Computed values

At the r²SCAN level, Ir on Ga's site in wurtzite GaN (P63mc) (net spin 2 μB at charge 0 and 3 μB at charge -1) (remark: such barriers missed their lab check, and real ones can be far lower) shows a classical capture barrier from the configuration-coordinate curves (electron capture at charge 0) of 0.05 eV, a Marcus capture barrier (electron capture at charge 0) of 0.05 eV and a Marcus capture barrier (hole capture at charge -1) of 0.90 eV.

According to PBEsol + non-self-consistent spin-orbit coupling on rescaled r2SCAN geometries, IrAl (Pm-3m) (remark: not checked against measurements) has a bulk ballistic conductance per area at 300 K (along [111]) of 0.311 ×10¹⁵ S/m².